Task: estimate the r²SCAN+D3(BJ) result for C28H32CdO9 (C2) (at a pressure of 3 GPa).
Answer: calculated density 1.883 g/cm^3, mean nearest-neighbour distance 1.144 angstrom, minimum first-shell distance around Cd 2.246 angstrom and volumetric strain -13.19 %

Q: What does HSE give for La2YO2 (I4/mmm)?
A: The average DOS within approximately ±0.2 eV of the Fermi level is 0.756 states/eV per atom.